- Al4As2NP (Pmm2), point defect C_N, 1 of 4 replaced: LDA substitution energy 3.18 eV